{"formula": "Hg3Zn3S5Se", "sg": "P3m1", "case": "+1% biaxial strain in the (0001) plane", "xc": "DFT (PBEsol)", "unit cell dimension a [angstrom]": 4.006, "c [angstrom]": 19.83, "calculated density [g/cm^3]": 6.249, "avg. NN distance r_NN [angstrom]": 2.412, "minimum distance from Se to its nearest neighbors [angstrom]": 2.442, "maximum first-shell bond length around selenium [angstrom]": 2.611}